Simulation summary

With PBEsol at r²SCAN's lattice, we obtain for interstitial hydrogen adjacent to hafnium-site aluminum in hafnium oxide (HfO2) [Pca2_1] (charge state 0, C1 symmetry) a bond length r(H–O) in the defect centre of 1.000 angstrom and a H...O separation between the hydrogen of the defect and the closest acceptor it points towards of 1.765 angstrom.